Simulation summary

r2SCAN+SOC gives Ti3MoC4 [No. 139] an average DOS within approximately ±0.2 eV of the Fermi level of 0.287 states/eV per atom.